DFT results

r2SCAN+U gives tetragonal Ta8CuK7O24 in P4mm a net magnetic moment μ of 0.00 μ_B/atom.

r2SCAN predicts that cubic U2Ca2O7 in Fd-3m has a net magnetic moment μ of 0.00 μ_B/atom.